Sc$_4$O (Cmce) | PBEsol | Debye temperature from elastic wave velocities: 413.8 K
scheelite scandium vanadate, vanadium-site selenium (Se$_\text{V}$), 1 out of 8 | r2SCAN | a-axis length: 4.857 Å | c lattice constant: 10.64 Å | average distance from the dopant site to its 4 nearest neighbors: 1.653 Å | ΔV$_{atom}$/V$_{atom}$: 0.415 %
Rb$_4$NaAgLi$_2$Te$_4$ (I$\bar{4}$2m) | PBEsol | volumetric mass density: 4.212 g cm⁻³ | ⟨d$_{NN}$⟩: 3.140 Å | a-axis length: 7.004 Å | c lattice constant: 16.02 Å | average bond length from Na to its 4 closest atoms: 3.013 Å | average bond length from Ag to its 4 closest atoms: 2.870 Å
gamma2-Mn5Al8 (R3m), Ir substituting for Al (next to 9 Al and 3 Mn), 1 in 16 | SevenNet-l3i5 (machine-learned potential) | energy of substitution: -2.1 eV